DFT results

vdW-DF2 predicts that ordered Cd0.5Hg0.5Te [No. 160] (remark: without LO-TO splitting) has a top zone-centre optical mode of 129 1/cm.
MN12-SX predicts that Tl2PbI4 [No. 12] has a calculated band gap of 2.87 eV.